Within HSE, In on Ga's site next to interstitial F in wurtzite GaN (P63mc) (charge 0, spin 1/2, about C1 symmetry, nucleus: Ga with 4 N at 1.93 to 1.95 Å, 4.54 Å from the atom with the most spin) (remark: this charge is never the stable one; the isotropic part lacks core polarization) is found to have a smallest-magnitude principal value of the ⁶⁹Ga hyperfine tensor of 13.2 MHz, a gallium-69 hyperfine parameter along the principal axis of second-strongest coupling of 13.3 MHz and a principal value of A(⁶⁹Ga) with the greatest magnitude of 22.6 MHz.